Calculated properties

| compound | space group | method | remark | energy of formation [eV/atom] |
|---|---|---|---|---|
| Hf3In2Al | P4/mmm | PBEsol | - | -0.28 |
| Li2Ga2SeSTe2 | P1 | rev-vdW-DF2 | - | -0.85 |
| ZrSnSe4 | C2/m | LDA | doubtful: it includes the strain energy of another functional's geometry | -0.80 |
| CaTlO6I | P312 | LDA | - | -1.13 |
| FePt5 | Cmmm | HSE06 | - | -0.36 |
| In3GaP2Sb2 | Cm | HSE06 | - | -0.24 |
| Au2HgGeS2Te2 | C2 | PBEsol+D3(BJ) | - | -0.07 |
| K2SnF6 | P-31m | r2SCAN+D3(BJ)-ATM | - | -2.98 |
| Sr2OsH6 | Fm-3m | HSE06 | - | -0.68 |
| V6InSb | Pm-3 | r2SCAN | - | -0.08 |
| TlNa2CuO2 | I4mm | PBEsol | - | -0.95 |
| ZnRh2In | Fm-3m | HSE06 | - | -0.65 |